## ScAgBr4 [P2/m]
vdW-DF-C09 results
volume per atom: 27 Å³ per atom